DFT results

amorphous InGaZnO4 of low density (5.53 g/cm³), In atom (bonded to 5 O; to 6 O without the defect; 2.23 Å from the defect) at an O vacancy (charge +2; the missing O was bonded to 1 In and 3 Zn; nearest metals Zn at 2.1 Å, In at 2.2 Å, Zn at 2.7 Å, Zn at 2.8 Å and Ga at 3.3 Å); LAK on r2SCAN geometries (remark: such values missed their lab check, which had only other elements; a learned potential made the glass); QCC C_Q for In-115 -226 MHz
amorphous In-Ga-Zn-O (In:Ga:Zn = 2:1:1), In atom (bonded to 5 O at 2.06 to 2.28 Å), quenched structure 2, no defects; r2SCAN with semicore states (remark: such values missed their lab check, which had only other elements; a learned potential made the glass); QCC C_Q for In-115 193 MHz
amorphous ternary oxide containing indium and gallium in a mole ratio of 3 to 1, In atom (bonded to 5 O; 3.64 Å from the defect) at an O vacancy holding one H (charge -1; as H on metal; the missing O was bonded to 3 In and 1 Ga; nearest metals In at 2.1 Å, Ga at 2.2 Å, In at 2.5 Å, In at 2.7 Å and In at 3.7 Å); r²SCAN (remark: such values missed their lab check, which had only other elements; a learned potential made the glass; it may ionize in a larger cell; metals trap two of the electrons, and in HSE06 such forms are almost never as stable as charge +1); QCC C_Q for In-115 266 MHz; η (EFG) 0.28
amorphous In-Ga-Zn-O (In:Ga:Zn = 10:1:1), In atom (bonded to 5 O at 2.06 to 2.21 Å) (the 2nd highest in coupling of 3 such), quenched structure 1, no defects; LAK on r2SCAN geometries (remark: such values missed their lab check, which had only other elements; a learned potential made the glass); QCC C_Q for In-115 -174 MHz
amorphous In-Ga-Zn-O (In:Ga:Zn = 2:1:2), In atom (neighbours O at 2.09, 2.11, 2.12, 2.19 and 2.24 Å; nearest metal Ga at 3.25 Å; 2.36 Å from the defect) at an O vacancy (charge +2; the missing O was bonded to 2 In, 1 Ga and 1 Zn; nearest metals Zn at 2.0 Å, Ga at 2.4 Å, In at 2.4 Å, In at 2.4 Å and Zn at 3.2 Å); LAK on r2SCAN geometries (remark: such values missed their lab check, which had only other elements; a learned potential made the glass; includes a lasting rearrangement of the glass); QCC C_Q for In-115 226 MHz; η (EFG) 0.27
amorphous ternary oxide containing indium and gallium in a mole ratio of 1 to 1, In atom (with a share of the trapped electrons; neighbours O at 2.08, 2.14 and 2.16 Å; nearest metal In at 2.73 Å; 2.53 Å from the defect) at interstitial H (charge -1; as a hydroxyl; nearest metals Ga at 2.3 Å, In at 2.5 Å, In at 2.8 Å, In at 3.1 Å and In at 3.4 Å); r²SCAN (remark: such values missed their lab check, which had only other elements; a learned potential made the glass; metals trap two of the electrons, and in HSE06 such forms are almost never as stable as charge +1; includes a lasting rearrangement of the glass); QCC C_Q for In-115 -437 MHz; η (EFG) 0.11
amorphous In-Ga-Zn-O (In:Ga:Zn = 4:1:1), In atom (bonded to 5 O and 1 H; to 5 O without the defect; 2.23 Å from the defect) at an O vacancy holding one H (charge -1; as H on metal; the missing O was bonded to 4 In; nearest metals In at 1.8 Å, In at 2.0 Å, In at 2.6 Å, In at 2.8 Å and In at 3.4 Å); LAK on r2SCAN geometries (remark: such values missed their lab check, which had only other elements; a learned potential made the glass; it may ionize in a larger cell; metals trap two of the electrons, and in HSE06 such forms are almost never as stable as charge +1); QCC C_Q for In-115 -207 MHz
amorphous In$_2$O$_3$, In atom (bonded to 5 O; 2.89 Å from the defect) at an O vacancy holding two H (charge 0; as two H on metals; the missing O was bonded to 4 In; nearest metals In at 2.0 Å, In at 2.1 Å, In at 2.9 Å, In at 3.2 Å and In at 3.6 Å); HSE06 on r2SCAN geometries (remark: such values missed their lab check, which had only other elements; a learned potential made the glass; the structure isn't a minimum in HSE06); QCC C_Q for In-115 292 MHz
amorphous In-Ga-Zn-O (In:Ga:Zn = 3:1:2), In atom (bonded to 5 O and 1 H; to 6 O without the defect; 1.99 Å from the defect) at an O vacancy holding one H (charge +1; as H on metal; the missing O was bonded to 2 In, 1 Ga and 1 Zn; nearest metals In at 2.0 Å, In at 2.2 Å, Ga at 2.3 Å, Zn at 2.9 Å and Ga at 3.3 Å); r²SCAN (remark: such values missed their lab check, which had only other elements; a learned potential made the glass; the sign means little, as η is near 1); QCC C_Q for In-115 140 MHz; η (EFG) 0.92
amorphous In-Ga-Zn oxide (In:Ga:Zn = 3:1:1), In atom (bonded to 6 O; 3.75 Å from the defect) at an O vacancy holding two H (charge 0; as two H on metals; the missing O was bonded to 1 In and 3 Zn; nearest metals Zn at 1.9 Å, Zn at 2.1 Å, In at 2.1 Å, Zn at 2.8 Å and Zn at 3.3 Å); LAK on r2SCAN geometries (remark: such values missed their lab check, which had only other elements; a learned potential made the glass; the sign means little, as η is near 1); QCC C_Q for In-115 210 MHz
amorphous ternary oxide containing indium and zinc in a mole ratio of 1 to 1, In atom (bonded to 6 O at 2.13 to 2.26 Å), quenched structure 2, no defects; r2SCAN with semicore states (remark: such values missed their lab check, which had only other elements; a learned potential made the glass); QCC C_Q for In-115 -161 MHz
amorphous ternary oxide containing indium and zinc in a mole ratio of 2 to 1, In atom (bonded to 4 O and 1 H; to 5 O without the defect; 2.22 Å from the defect) at an O vacancy holding two H (charge 0; as two H on metals; the missing O was bonded to 4 In; nearest metals In at 2.1 Å, In at 2.2 Å, In at 2.7 Å, In at 3.0 Å and In at 3.5 Å); LAK on r2SCAN geometries (remark: such values missed their lab check, which had only other elements; a learned potential made the glass; the structure isn't a minimum in HSE06); QCC C_Q for In-115 184 MHz